DFT results

## monoclinic hafnium oxide [P21/c], interstitial hydrogen adjacent to tantalum incorporated on the hafnium sublattice, net spin 1 μB at charge -1 and 2 μB at charge -2, in a metastable form at charge -1
HSE06 hybrid DFT results
remark: the pair isn't bound at some charges; the host also self-traps holes; such values missed their lab check
emission FWHM at 0 K for hole capture in charge state -2: 0.51 eV

## θ-alumina, nitrogen incorporated on the oxygen sublattice, on the O site with 3 Al neighbours at a mean 1.83 Å, net spin 1 μB at charge +2 and 0 μB at charge +1, in a metastable form at charge +1
HSE06 hybrid DFT results
remark: such values missed their lab check
emission bandwidth at 0 K for electron capture by a center of charge +2: 0.69 eV

## 4H-silicon carbide, carbon monovacancy adjacent to nitrogen incorporated on the carbon sublattice, on the hexagonal site of C and the quasi-cubic site of C, net spin 1 μB at charge +2 and 0 μB at charge +1
HSE06 hybrid DFT results
remark: the pair isn't bound at some charges; such values missed their lab check
emission FWHM at 0 K for hole capture in charge state +1: 0.40 eV

## beta-silicon nitride, nitrogen monovacancy adjacent to oxygen incorporated on the nitrogen sublattice, on the N site with 3 Si neighbours at a mean 1.73 Å and the N site with 3 Si neighbours at a mean 1.74 Å, net spin 1 μB at charge -1 and 0 μB at charge -2
HISS results
remark: such values missed their lab check
emission bandwidth at 0 K for electron capture by a center of charge -1: 0.49 eV
emission FWHM at 0 K for hole capture in charge state -2: 0.59 eV

## wurtzite AlN [P63mc], S on N's site next to a vacancy of Al, net spin 3 μB at charge +1 and 2 μB at charge 0
DD-r2SCAN results
remark: the spin is unsure; such values missed their lab check
emission bandwidth at 0 K for electron capture by a center of charge +1: 0.56 eV
emission FWHM at 0 K for hole capture in charge state 0: 0.59 eV

## β-gallium oxide, sulfur incorporated on the oxygen sublattice, on the O site with 3 Ga neighbours at a mean 1.91 Å, net spin 1 μB at charge +3 and 0 μB at charge +2
HISS results
remark: one charge is never the lowest (negative U); such values missed their lab check
emission bandwidth at 0 K for electron capture by a center of charge +3: 0.55 eV

## diamond cubic silicon [Fd-3m], interstitial nitrogen adjacent to a substitutional carbon impurity, net spin 1 μB at charge 0 and 0 μB at charge -1
r2SCAN meta-GGA results
remark: such values missed their lab check
emission FWHM at 0 K for hole capture in charge state -1: 0.16 eV